At the r²SCAN+rVV10 with HSE06 band edges level, orthorhombic SrH2(100) contacted by fcc Pb(100) (remark: this method failed a lab check: a barrier's change between two metals on one substrate) shows a Schottky barrier Φn of 1.80 eV and a Schottky barrier Φp of 2.41 eV.

At the r²SCAN with HSE06 band edges level, the Ba/ZnS(110) contact (remark: this method failed a lab check: a barrier's change between two contacts on one III–V crystal; this method failed a lab check: a barrier's change between two nitrides or other such compounds on Si or Ge) shows a Schottky barrier Φn of 1.10 eV and a Schottky barrier Φp of 2.26 eV.